With r2SCAN+rVV10, we obtain for monoclinic ordered PbBrI0.75Cl0.25 (#8) (remark: doubtful: the cell and its end members may not have kept one structure) a ΔH_mix relative to PbBrI (P21/m) and PbBrCl (P21/m) of 15.69 meV per atom.